Within transition-state theory on r2SCAN+rVV10, the reaction MoO2Cl2 → MoO2Cl* + Cl* at a full inhibitor layer of ethanol (bound by EtOH → C2H5O* + ½ H2; 6.7 per nm²) on clean W(110) (1.48 nm² supercell, gas pressure 10 Pa) (remark: not checked against measurements; from a constrained structure, not a true saddle; the adsorbed precursor is ionized, so this holds only at about one per cell; the inhibitors move aside, over an unknown barrier; the top may be a constrained point on the way into the layer; with estimated vibrations) is found to have a log10 of the first-order pre-exponential factor for reaction of the adsorbed species in s⁻¹ at 400 °C of 12.2.

Within transition-state theory on r2SCAN+rVV10, the reaction Ru(tmm)(CO)3 → Ru(tmm)(CO)2* + CO* (Ru(tmm)(CO)3 = tricarbonyl(trimethylenemethane)ruthenium) at a full inhibitor layer of methanesulfonic acid (bound by MeSO3H → CH3SO3* + ½ H2; 5.6 per nm²) on clean TiN(100) (1.78 nm² supercell, gas pressure 10 Pa) (remark: not checked against measurements; a surface atom is drawn up, over an unknown barrier; from a constrained structure, not a true saddle; its electronic state is in doubt; with estimated vibrations) is found to have a log10 of the first-order pre-exponential factor for reaction of the adsorbed species in s⁻¹ at 250 °C of 11.3 and a lg(k/s⁻¹) for the reaction starting from the adsorbed state, 250 °C of -45.7.

Within transition-state theory on r2SCAN+rVV10, the reaction [C4H9S]* + ZrCl4 → Cl* + [C4H9S]ZrCl3 at a full inhibitor layer of butanethiol (bound by BuSH + OH* → C4H9S* + H2O; 3.3 per nm²), less one molecule per cell, on a-HfO₂ (6.7 OH/nm²) (1.19 nm² supercell, gas pressure 10 Pa) (remark: not checked against measurements; from a constrained structure, not a true saddle; one patch of a glass that a learned potential made; with estimated vibrations) is found to have a log10 of the first-order pre-exponential factor for reaction of the adsorbed species in s⁻¹ at 250 °C of 13.1 and a lg(k/s⁻¹) for the reaction starting from the adsorbed state, 250 °C of 7.9.

Within transition-state theory on r2SCAN+rVV10, the reaction O-H* + MoO2Cl2 → O-MoOCl2(OH)* on Si₀.₅Ge₀.₅(100) surface in which each Si–Ge dimer has OH on Si and H on Ge, with the OH alternating between the two sides of the row (1.22 nm² supercell, gas pressure 10 Pa) (remark: this method missed its lab check on sticking probabilities; a lower, reacted state exists; one random arrangement of the alloy; with estimated vibrations) is found to have a log10 of the first-order pre-exponential factor for reaction of the adsorbed species in s⁻¹ at 250 °C of 12.7 and a lg(k/s⁻¹) for the reaction starting from the adsorbed state, 250 °C of 4.8.

The reaction Ru(tmm)(CO)3 → C7H5O3Ru* + H* (by C-H scission; Ru(tmm)(CO)3 = tricarbonyl(trimethylenemethane)ruthenium) at a full inhibitor layer of phenol (bound by phenol → C6H5O* + ½ H2; 2.5 per nm²) on clean Ru(0001) (1.57 nm² supercell, gas pressure 10 Pa) was studied in transition-state theory on r2SCAN+rVV10 (remark: not checked against measurements; with estimated vibrations), where its log10 of the first-order pre-exponential factor for reaction of the adsorbed species in s⁻¹ at 250 °C equals 12.5 and its lg(k/s⁻¹) for the reaction starting from the adsorbed state, 250 °C equals -6.9.

Within transition-state theory on r2SCAN+rVV10, the reaction [C3H6Cl2Si]H* + RuO4 → [C3H6Cl2Si]ORuO2(OH)* at a full inhibitor layer of trichloro(propyl)silane (bound by Si(nPr)Cl3 → SiC3H7Cl2* + Cl*; 2.0 per nm²) on clean Cu(111) (1.48 nm² supercell, gas pressure 10 Pa) (remark: not checked against measurements; an unconfirmed saddle; with estimated vibrations) is found to have a log10 of the first-order pre-exponential factor for reaction of the adsorbed species in s⁻¹ at 250 °C of 11.6 and a lg(k/s⁻¹) for the reaction starting from the adsorbed state, 250 °C of 0.7.

The reaction Mo(CO)6 → Mo(CO)5* + CO* at a full inhibitor layer of ethanethiol (bound by EtSH → C2H5S* + ½ H2; 5.9 per nm²), less one molecule per cell, on clean Mo(110) (1.54 nm² supercell, gas pressure 10 Pa) was studied in transition-state theory on r2SCAN+rVV10 (remark: not checked against measurements; from a constrained structure, not a true saddle; the inhibitors move aside, over an unknown barrier; the top may be a constrained point on the way into the layer; with estimated vibrations), where its log10 of the first-order pre-exponential factor for reaction of the adsorbed species in s⁻¹ at 250 °C equals 9.4 and its lg(k/s⁻¹) for the reaction starting from the adsorbed state, 250 °C equals -3.0.

Within transition-state theory on r2SCAN+rVV10, the reaction hexyne → C6H9* + H* (by C-H scission, with the H going to the surface's N; hexyne = 3-hexyne) on bare cubic-phase TaN(100) with a distortion (1.54 nm² supercell, gas pressure 10 Pa) (remark: this method missed its lab check on sticking probabilities; a structure isn't fully relaxed; the ideal slab's distortion is peculiar to this cell; with estimated vibrations) is found to have a log10 of the first-order pre-exponential factor for reaction of the adsorbed species in s⁻¹ at 250 °C of 11.9 and a lg(k/s⁻¹) for the reaction starting from the adsorbed state, 250 °C of -0.5.

Within transition-state theory on r2SCAN+rVV10, the reaction Si-H* + MoOCl4 → Si-(MoOCl4·H)* on 2×1 reconstruction of Si(100) with one NH₂ and one H coadsorbed on each dimer and NH₂ at the same end of every dimer in a row (1.18 nm² supercell, gas pressure 10 Pa) (remark: this method missed its lab check on sticking probabilities; an electron probably moves on adsorption; with estimated vibrations) is found to have a log10 of the first-order pre-exponential factor for reaction of the adsorbed species in s⁻¹ at 250 °C of 11.7 and a lg(k/s⁻¹) for the reaction starting from the adsorbed state, 250 °C of 2.0.

The reaction MoCl5 → MoCl4* + Cl* at a full inhibitor layer of benzoic acid (bound by PhCOOH + OH* → C7H5O2* + H2O; 4.5 per nm²), less one molecule per cell, on amorphous Al2O3 with 7.2 OH per nm² (1.11 nm² cell, gas at 10 Pa) was studied in transition-state theory on r2SCAN+rVV10 (remark: not checked against measurements; from a constrained structure, not a true saddle; one patch of a glass that a learned potential made; the slab has a lower form; with estimated vibrations), where its log10 of the first-order pre-exponential factor for reaction of the adsorbed species in s⁻¹ at 400 °C equals 10.3 and its lg(k/s⁻¹) for the reaction starting from the adsorbed state, 400 °C equals 0.9.

Within transition-state theory on r2SCAN+rVV10, the reaction MoCl5 → MoCl4* + Cl* at a full inhibitor layer of bis(dimethylamino)dimethylsilane (bound by SiMe2(NMe2)2 + H* → SiC4H12N* + C2H7N; 2.0 per nm²) on OH-terminated a-MoO₃ (4.1 OH/nm²) as a model for molybdenum native oxide (1.46 nm² supercell, gas pressure 10 Pa) (remark: not checked against measurements; a structure isn't fully relaxed; an unconfirmed saddle; one patch of a glass that a learned potential made; with estimated vibrations) is found to have a log10 of the first-order pre-exponential factor for reaction of the adsorbed species in s⁻¹ at 400 °C of 13.2 and a lg(k/s⁻¹) for the reaction starting from the adsorbed state, 400 °C of 12.6.

Within transition-state theory on r2SCAN+rVV10, the reaction [C4H12NSi]* + Mo(MeCp)(CO)2(NO) → [C4H12NSi]Mo(MeCp)(CO)(NO)* + CO (Mo(MeCp)(CO)2(NO) = dicarbonyl(methylcyclopentadienyl)(nitrosyl)molybdenum) at a full inhibitor layer of bis(dimethylamino)dimethylsilane (bound by SiMe2(NMe2)2 + H* → SiC4H12N* + C2H7N; 2.1 per nm²), less one molecule per cell, on amorphous SiO2 with 4.1 OH per nm² (1.45 nm² cell, gas at 10 Pa) (remark: not checked against measurements; an unconfirmed saddle; one patch of a glass that a learned potential made; the reference layer relaxed to a lower form; the slab has a lower form; with estimated vibrations) is found to have a log10 of the first-order pre-exponential factor for reaction of the adsorbed species in s⁻¹ at 250 °C of 11.9 and a lg(k/s⁻¹) for the reaction starting from the adsorbed state, 250 °C of -9.1.

Within transition-state theory on r2SCAN+rVV10, the reaction O-[C3H9Si]* + Ru(EtCp)2 → O-Ru(EtCp)* + [C3H9Si]EtCp (Ru(EtCp)2 = bis(ethylcyclopentadienyl)ruthenium) at a full inhibitor layer of (dimethylamino)trimethylsilane (bound by SiMe3(NMe2) + H* → SiC3H9* + C2H7N; 2.5 per nm²) on model ruthenium native oxide, disordered RuO₂ on Ru(0001), OH density 3.8 per nm² (1.57 nm² supercell, gas pressure 10 Pa) (remark: not checked against measurements; from a constrained structure, not a true saddle; one patch of a glass that a learned potential made; with estimated vibrations) is found to have a log10 of the first-order pre-exponential factor for reaction of the adsorbed species in s⁻¹ at 250 °C of 13.5 and a lg(k/s⁻¹) for the reaction starting from the adsorbed state, 250 °C of -28.1.

The reaction MoCl5 → MoCl4* + Cl* at a full inhibitor layer of acetic acid (bound by AcOH + OH* → C2H3O2* + H2O; 3.9 per nm²) on a-Ta₂O₅ (4.7 OH/nm²) (1.27 nm² supercell, gas pressure 10 Pa) was studied in transition-state theory on r2SCAN+rVV10 (remark: not checked against measurements; a lower path may exist; from a constrained structure, not a true saddle; one patch of a glass that a learned potential made; the inhibitors move aside, over an unknown barrier; the reference layer relaxed to a lower form; the slab has a lower form; the top may be a constrained point on the way into the layer; with estimated vibrations), where its log10 of the first-order pre-exponential factor for reaction of the adsorbed species in s⁻¹ at 400 °C equals 13.0 and its lg(k/s⁻¹) for the reaction starting from the adsorbed state, 400 °C equals 2.3.

Within transition-state theory on r2SCAN+rVV10, the reaction O-H* + RuCp2 → O-Ru(C5H5)* + CpH (RuCp2 = bis(cyclopentadienyl)ruthenium) on amorphous InGaZnO4 with 6.9 OH per nm² (1.16 nm² cell, gas at 10 Pa) (remark: this method missed its lab check on sticking probabilities; one patch of a glass that a learned potential made; the slab has a lower form; with estimated vibrations) is found to have a log10 of the first-order pre-exponential factor for reaction of the adsorbed species in s⁻¹ at 250 °C of 11.8 and a lg(k/s⁻¹) for the reaction starting from the adsorbed state, 250 °C of -6.1.

The reaction Ru(PhEt)(Et-chd·H)* + H2 → RuH(PhEt)(Et-chd·H)* + H* (with that H on an atom that held the fragment) on β-Si3N4(0001) with 6.0 OH and 6.0 NH per nm², carrying the product of O-H* + Ru(PhEt)(Et-chd) → O-Ru(PhEt)(Et-chd·H)* (1.50 nm² supercell, gas pressure 10 Pa) was studied in transition-state theory on r2SCAN+rVV10 (remark: not checked against measurements; a lower path may exist; the slab has a lower form; with estimated vibrations), where its log10 of the first-order pre-exponential factor for reaction of the adsorbed species in s⁻¹ at 250 °C equals 10.7 and its lg(k/s⁻¹) for the reaction starting from the adsorbed state, 250 °C equals 2.4.